First-principles data

## monoclinic Li2Si5O11 (space group No. 5)
HSE06, on the structure from r²SCAN+rVV10 results
high-frequency dielectric constant (HSE06): 2.18

## CsAlO2 (space group Fd-3m)
HSE06, on the structure from r²SCAN results
high-frequency dielectric constant (HSE06): 3.00